bare W(110), reaction [C6H5N]H* + AlMe2(OiPr) → [C6H5N]AlMe(OiPr)* + CH4 (AlMe2(OiPr) = isopropoxodimethylaluminium) at a full inhibitor layer of aniline (bound by aniline → C6H6N* + ½ H2; 2.7 per nm²), 1.48 nm² cell by rev-vdW-DF2//r2SCAN+rVV10 (remark: not checked against measurements) -> energy of the transition state with respect to the separated reactants 0.17 eV, activation barrier from the adsorbed state 1.23 eV, adsorbed-product state energy with respect to the isolated reactants -1.27 eV, reaction energy to the fully separated products, referenced to the separated reactants -1.09 eV
hydroxylated monoclinic HfO₂(1̄11) surface with 2.3 terminal and 2.3 bridging OH groups per nm², reaction O-[C3H9Si]* + MoO2Cl2 → O-MoO2Cl* + [C3H9Si]Cl at a full inhibitor layer of (dimethylamino)trimethylsilane (bound by SiMe3(NMe2) + H* → SiC3H9* + C2H7N; 3.1 per nm²), supercell area 1.31 nm², p_gas = 10 Pa by transition-state theory on ωB97M-V//r2SCAN+rVV10 (remark: not checked against measurements; an unconfirmed saddle; with estimated vibrations) -> Arrhenius activation energy referenced to the adsorbed state at 400 °C 0.84 eV, lg(k/s⁻¹) for the reaction starting from the adsorbed state, 400 °C 4.5, decadic logarithm of the reverse reaction rate constant, k in s⁻¹, at 400 °C 0.3, log10 of the reactive sticking probability at 400 °C -9.9
amorphous SiO₂ with 4.1 OH/nm², reaction Ru(tmm)(CO)3 → Ru(tmm)(CO)2* + CO (Ru(tmm)(CO)3 = tricarbonyl(trimethylenemethane)ruthenium) at a full inhibitor layer of phenol (bound by phenol + OH* → C6H5O* + H2O; 4.1 per nm²), less one molecule per cell,, surface cell area 1.45 nm² by HSE06-D3(BJ)//r2SCAN+rVV10 (remark: not checked against measurements; a product has no bond to the surface, and might desorb; one patch of a glass that a learned potential made; the slab has a lower form) -> adsorbed-product state energy with respect to the isolated reactants 1.66 eV, reaction energy to the fully separated products, referenced to the separated reactants 1.97 eV
bare Cu(111), reaction HfCp2Me2 → HfC11H13* + CH3* (HfCp2Me2 = bis(cyclopentadienyl)dimethylhafnium) at a full inhibitor layer of 3-hexyne (bound by hexyne → C6H9* + ½ H2; 2.7 per nm²), 1.48 nm² cell by r2SCAN+rVV10 (remark: not checked against measurements; a higher saddle may lie on the way; a surface atom is drawn up, over an unknown barrier; an unconfirmed saddle) -> energy of the transition state with respect to the separated reactants 3.42 eV, activation barrier from the adsorbed state 4.00 eV, shift of the transition-state energy by the inhibitor, inhibited less uninhibited surface, each at its best site 3.75 eV
clean (0001) facet of Ru, bis(ethylcyclopentadienyl)ruthenium adsorbed on a full inhibitor layer of p-toluidine (bound by toluidine → C7H8N* + ½ H2; 1.9 per nm²), less one molecule per cell,, surface cell area 1.57 nm² by rev-vdW-DF2//r2SCAN+rVV10 (remark: not checked against measurements) -> ΔE_ads for the molecularly adsorbed state (negative = stable) -1.95 eV
bare TiN(100), reaction [C4H9S]* + ZnEt2 → Et* + [C4H9S]ZnEt (ZnEt2 = diethylzinc) at a full inhibitor layer of butanethiol (bound by BuSH → C4H9S* + ½ H2; 5.6 per nm²), 1.78 nm² cell, gas at 10 Pa by transition-state theory on rev-vdW-DF2//r2SCAN+rVV10 (remark: not checked against measurements; in the adsorbed product the ligand only bridges to the surface; other bonds change too; the reference layer relaxed to a lower form; with estimated vibrations) -> Arrhenius activation energy for product desorption into the gas phase at 250 °C 0.67 eV, log10[k_des(product) (s⁻¹)] at 250 °C 11.0